Formula & Symmetry & Method & Energy of formation [eV/atom] & measured \\
\hline
Au$_4$Co$_3$IrTe$_8$ & R$\bar{3}$m, no. 166 & DFT-PBEsol & 0.0 & - \\
Al$_2$Cu & I4$_1$/amd, no. 141 & PET-OMAD-S (machine-learned potential) & -0.1 & Al2Cu (I4/mcm): formation enthalpy = -9.75 kcal/mol (298 K) \\